First-principles data

According to RPBE at r2SCAN's lattice, Mg on Si's site next to Si on C's site in 4H-SiC [P63mc] (4H polytype, charge 0, C3v symmetry) has an average Mg–C bond length over 3 bonds to the defect Mg of 2.022 Å.